{"formula": "Ti3GeO", "sg": "Pm-3m", "case": "cell parameters taken from Ti3PbO", "xc": "PBEsol+DMFT", "computed energy band gap [eV]": 0.00}